crystal & system & method & remark & result \\
\hline
Si(110), with one H on each top Si atom & etch step (*Si)(*SiH)2SiH + H2O(g) + H2O(g) → (*Si)(*SiH)SiH(OH) + *SiH2 + H2O(g) (H2O breaking the Si-Si chain bond, with a second H2O as the proton's relay), 1.25 nm² cell & r²SCAN+rVV10 & this method missed its lab check on barriers; a lower path may exist & energy barrier from the adsorbed reactants to the transition state 1.92 eV; ETS (relative to separated reactants) 1.40 eV; energy barrier for the back reaction from the adsorbed product complex 1.53 eV \\
α-cristobalite SiO2(101) with 4.9 single Si-OH groups per nm² & reaction O-SiMe3* + O3 → O-SiMe2(CH2-OOOH)* (oxidant's insertion; following O-H* + SiMe3(NMe2) → O-SiMe3* + HNMe2; the grafted Si is bonded to one O of the surface), cell cross-section 1.63 nm² parallel to the surface & HSE06-D3(BJ)//r²SCAN+rVV10 & not checked against measurements; a spin crossing wasn't calculated; one determinant describes ozone poorly & activation barrier from the adsorbed state 0.79 eV; TS energy vs. separated reactants 0.54 eV; reverse barrier 2.54 eV; overall kinetic barrier (largest cumulative energy climb between any state and a later one) 0.79 eV \\